Simulation summary

With r2SCAN, we obtain for InAu2Tb2 (#127) a bulk modulus of 91 GPa.

With a model fitted to full electron-phonon transport (PBEsol, on bands fitted to HSE06's), we obtain for delafossite CuLaO2 (#166) a best power factor with electrons, as a mean over directions, by a model fitted to full matrix elements of 6.8 μW/(cm K²).

With r2SCAN, we obtain for IrFe3YAs12 (#148) a density of 7.73 g/cm³ and a cohesive energy of 3.89 eV/atom.

Calculations on CdIn (R-3m) with r2SCAN yield a density of 7.87 g/cm³, a cohesive energy of 1.70 eV/atom and a states at Fermi level of 0.38 per eV per atom.

With r2SCAN, we obtain for Sr6YGaB6O18 (#148) a bulk modulus of 91 GPa.

With r2SCAN, we obtain for the Co2Fe7(11-21) surface (#164) a surface energy of 2.79 J/m2.

With r²SCAN+rVV10, we obtain for HgRbCsGe (#40) a formation energy of -0.25 eV/atom.

Calculations on MgIn2P4 (I-42d) (temperature: 300, grain: 20) with Boltzmann equation in r²SCAN+rVV10 yield a mean lattice thermal conductivity at 300 K by the Boltzmann equation in r2SCAN of 6.42 W/(m K), a lattice thermal conductivity in its worst direction at 300 K by the Boltzmann equation in r2SCAN of 6.19 W/(m K), a ratio of the best direction's lattice thermal conductivity to the worst's at 300 K by the Boltzmann equation in r2SCAN of 1.11, a mean width of the phonons, as a share of their frequency, at 300 K by the Boltzmann equation in r2SCAN of 1.21 %, a share of the lattice thermal conductivity that is tunnelling between modes at 300 K by the Boltzmann equation in r2SCAN of 2.34 % and a mean lattice thermal conductivity in r2SCAN with dispersion forces at 300 K in grains of 20 nm of 1.33 W/(m K).

With evGW0 from r²SCAN, we obtain for hexagonal gallium mononitride a least direct gap by evGW0 of 3.65 eV. In experiments on GaN (P63mc), the band gap is 3.4 eV (bulk).

Calculations on inverse spinel magnesium cobaltite (#74) with r2SCAN yield a bulk modulus of 196 GPa.

With r²SCAN+rVV10, we obtain for W2TeS3 (#160) a net magnetic moment of 0.00 μB/atom.

Calculations on Cu3TiSi2 (#129) with r2SCAN yield a density of 6.35 g/cm³, an energy above competing phases of 45 meV/atom, a cohesive energy of 4.56 eV/atom and a states at Fermi level of 0.36 per eV per atom.

Calculations on Cr9C7N2 (P-6m2) with PBEsol yield a phonon-limited resistivity at 300 K of 7.5 μΩ cm.

With r²SCANh, we obtain for GaLiSi2As4 (#82) a calculated band gap of 1.59 eV.

With r²SCAN+DMFT at 600 K with a U on the anions, paramagnetic, at long wavelengths, we obtain for lanthanum vanadium trioxide (LaVO3) (#62) (double counting: following, bands: r2scan, kelvin: 600, wavelength: 633) a long-wave refractive index by DMFT of 2.06.

Calculations on Cd2SiTe2Se2 (#5) with r²SCAN, static, by perturbation theory yield a powder-averaged static d of 45.27 pm/V and a largest static d for like polarisations of 64.95 pm/V.